Within rev-vdW-DF2, hexagonal As₂BGa (P6̄m2) (on the lattice of GaBP2) is found to have a mean distance to the nearest neighbour of 2.089 Å and a mean distance from the As site to its 3 nearest neighbours of 2.089 Å.
cubic BPt₃Y (Pm3̄m) (on the lattice of YRh3B) was studied in DFT-r2SCAN, where its mean distance to the nearest neighbour equals 2.262 Å and its mean distance from the Pt site to its 2 nearest neighbours equals 2.089 Å.
A 2D sheet of HfNbSe₂Te₂ was studied in DFT-PBEsol, where its mean distance to the nearest neighbour equals 2.670 Å, its height between the outermost atoms equals 3.470 Å, its lattice constant a equals 3.636 Å, its lattice constant b equals 6.313 Å and its mean distance from the Nb site to its 6 nearest neighbours equals 2.701 Å.
Within DFT-PBE, WC-type tungsten mononitride (+3% biaxial strain in the (0001) plane, other dimensions held) is found to have a mean distance to the nearest neighbour of 2.243 Å, a shortest distance from W to its first shell of neighbours of 2.243 Å and a longest distance from W to its first shell of neighbours of 2.243 Å.
monoclinic ordered Si₀.₅Ge₀.₅ (Cm) (+0.75% shear strain between [001] and [010]) was studied in DFT-PBEsol, where its mean distance to the nearest neighbour equals 2.391 Å, its shortest distance from Ge to its first shell of neighbours equals 2.395 Å and its longest distance from Ge to its first shell of neighbours equals 2.453 Å.
monoclinic ordered Mg₀.₅Zn₀.₅O (Pm) (+2% biaxial strain in the (010) plane, other dimensions held) was studied in DFT-PBE, where its mean distance to the nearest neighbour equals 2.018 Å, its shortest distance from Zn to its first shell of neighbours equals 2.025 Å and its longest distance from Zn to its first shell of neighbours equals 2.054 Å.
Within DFT-PBEsol, orthorhombic FeGeSi (Fmmm) (+3% biaxial strain in the (001) plane, other dimensions held) is found to have a mean distance to the nearest neighbour of 2.491 Å, a shortest distance from Ge to its first shell of neighbours of 2.491 Å and a longest distance from Ge to its first shell of neighbours of 3.106 Å.
Within DFT-PBE, Zr3Si3N8 (R-3m) (on the lattice of Ge3Si3N8) is found to have a mean distance to the nearest neighbour of 1.873 Å and a mean distance from the Zr site to its first shell of neighbours of 1.992 Å.